crystal & symmetry & theory & average of the 4 shortest interatomic distances from the Be site [angstrom] \\
\hline
BeMg$_{2}$SeTe$_{4}$Zn$_{2}$ & Cm & r2SCAN & 2.547 \\
PbSnBeSe3 & P21/m & HSE06 & 2.289 \\